Computed values

[r2SCAN meta-GGA] Ti4NbIr5 (space group P4/mmm): bare Drude plasma energy = 4.76 eV, minimum unscreened plasma energy over polarizations = 3.82 eV, energy of the lowest-lying plasmon = 12.80 eV, solar absorptance αs (opaque) = 42 %, fraction of daylight transmitted by a 10-nm-thick film = 13 %, spectral width of the indefinite-permittivity range = 0.00 eV